DFT results

[r2SCAN+rVV10] C6H12MnN8O2 (#15): electron mass (along c) = 3.5 m_e, electron mass (along b) = 4.2 m_e